First-principles data

1. V3CN2 (space group C2/m): PBEsol ΔEf -0.97 eV/atom
2. GeTe (space group F-43m): LDA ΔEf 0.28 eV/atom; vs experiment: GeTe (R3m): formation enthalpy = -32.64 kJ/mol (298 K)